Computed values

Formula; Symmetry; Theory; Remark; Theoretical VBM–CBM gap [eV]; expt.
rhombohedral Li8PtO6; R-3, no. 148; HSE06; -; 4.02; -
hexagonal NdAuGe; P63mc, no. 186; PBE; 4f levels left out; 0.00; -
UIr3B2; P6/mmm; r2SCAN; -; 0.00; UIr3B2 (phase not stated): band gap 0 eV (a metal, no gap)
KTcTlH9; P3m1; r2SCAN; -; 3.19; -